First-principles data

a-HfO2 with an OH site density of 6.7 sites/nm², reaction C6H6N* + H2 → aniline + H* at a full inhibitor layer of aniline (bound by aniline + OH* → C6H6N* + H2O; 4.2 per nm²), 1.19 nm² cell; ωB97M-V//r2SCAN+rVV10 (remark: r2SCAN+rVV10 missed its lab check on layers' densities and losses; one patch of a glass that a learned potential made); reaction energy from the separated reactants to the adsorbed products: 0.76 eV; reaction energy from the separated reactants to the separated products: 1.56 eV; desorption energy E_des of the gas-phase product: 0.81 eV
beta-Ga2O3, As-for-O substitution, charge +2, spin 1/2, on the O site with 3 Ga at a mean 1.91 Å, about C1 symmetry; r2SCAN on HSE06 geometries (remark: this charge is never the stable one); combined contribution of all arsenic atoms to the net spin magnetisation: 0.54 electrons; combined contribution of all gallium atoms to the net spin magnetisation: 0.10 electrons; combined contribution of all oxygen atoms to the net spin magnetisation: 0.36 electrons
h-BN (P63/mmc), P on B's site; G0W0@r2SCAN + r2SCAN+rVV10 relaxation energies (remark: the host's gap may be too narrow; not converged with the cell's size; not checked against measurements); trap level Et − Ev (+/0): 1.87 eV
low-density amorphous InGaZnO4 (5.24 g/cm³), O atom (bonded to 1 In, 1 Ga and 1 Zn; 3.70 Å from the defect) at an O vacancy (charge +2; the missing O was bonded to 1 In, 1 Ga and 1 Zn; nearest metals Ga at 2.1 Å, In at 2.4 Å, Zn at 2.4 Å, Zn at 2.8 Å and In at 3.2 Å); r²SCAN (remark: such values missed their lab check; a learned potential made the glass); ¹⁷O NMR quadrupolar coupling parameter C_Q: 4.83 MHz; electric field gradient asymmetry parameter: 0.66